First-principles data

formula, space group, theory, electronic part of the relative permittivity at the r²SCAN level
Zr3TiO8, I-42m, r2SCAN meta-GGA, 5.25
high-temperature hexagonal barium monoaluminate, -, r2SCAN meta-GGA, 2.86
Ba3In2O6, I4/mmm, r2SCAN meta-GGA, 4.24
defect chalcopyrite zinc gallium telluride, "I4̄, #82", r2SCAN meta-GGA, 9.07
MgCl₆, "P1̄, #2", r2SCAN meta-GGA, 3.26
SrZrTeO₆, "P312, #149", r2SCAN meta-GGA, 3.40
SrPr2Si2S8, Cc, r2SCAN meta-GGA, 4.97
potassium hexafluorophosphate, "R3̄, #148", r2SCAN meta-GGA, 1.88
monoammine lithium borohydride, "Pnma, #62", r2SCAN meta-GGA, 2.22
La₂Si₃O₉, "P6₃/m, #176", r2SCAN meta-GGA, 3.02
2H-silver aluminum oxide, -, r2SCAN meta-GGA, 5.31
elemental chlorine, "Cmce, #64", r2SCAN meta-GGA, 4.00
PrYO₃, "Pnma, #62", r2SCAN meta-GGA, 4.22
Ga₂SnGeSe₆, "Fdd2, #43", r2SCAN meta-GGA, 7.57
PdSe4S2I2, P-1, r2SCAN meta-GGA, 9.23
tribarium silicate, "I4/mcm, #140", r2SCAN meta-GGA, 3.55